Sn incorporated on the Mo sublattice (Sn(Mo)) (site 1 of 2) in TaMoN₂ (space group P3̄m1) (1 of 8 replaced) was studied in DFT (PBEsol), where its DOS near EF (about ±0.4 eV) equals 0.411 states/eV per atom.